Calculated properties

According to r2SCAN, KBCF6 (space group P21/c) has a mean Bader basin volume (K) of 19.5 Å³, a mean Bader basin volume (B) of 1.2 Å³, a mean Bader basin volume (C) of 5.0 Å³ and a mean Bader basin volume (F) of 15.4 Å³.
According to r2SCAN, V5Mn4Ga (space group P4/mmm) has a mean Bader basin volume (V) of 11.8 Å³, a mean Bader basin volume (Mn) of 15.0 Å³ and a mean Bader basin volume (Ga) of 17.2 Å³.
At the r2SCAN+rVV10 level, Ba4OSe3 (space group Pmm2) shows a mean Bader basin volume (Ba) of 28.5 Å³, a mean Bader basin volume (O) of 24.0 Å³ and a mean Bader basin volume (Se) of 41.7 Å³.
At the r2SCAN+rVV10 level, Te3Se (space group Pmmn) shows a mean Bader basin volume (Te) of 31.0 Å³ and a mean Bader basin volume (Se) of 28.3 Å³.
According to r2SCAN, V2CoPt2 (space group C2/m) has a mean Bader basin volume (V) of 9.7 Å³, a mean Bader basin volume (Co) of 11.9 Å³ and a mean Bader basin volume (Pt) of 18.7 Å³.
According to r2SCAN, Y2FeCo2 (space group Immm) has a mean Bader basin volume (Y) of 16.1 Å³, a mean Bader basin volume (Fe) of 19.0 Å³ and a mean Bader basin volume (Co) of 19.6 Å³.
According to r2SCAN+U, Sr5Ca3Mn6Fe2O24 (space group Pm) has a mean Bader basin volume (Sr) of 14.5 Å³, a mean Bader basin volume (Ca) of 11.3 Å³, a mean Bader basin volume (Mn) of 6.6 Å³, a mean Bader basin volume (Fe) of 6.6 Å³ and a mean Bader basin volume (O) of 11.5 Å³.
At the r2SCAN level, Ni4CuN (space group C2/c) shows a mean Bader basin volume (Ni) of 10.4 Å³, a mean Bader basin volume (Cu) of 11.5 Å³ and a mean Bader basin volume (N) of 7.3 Å³.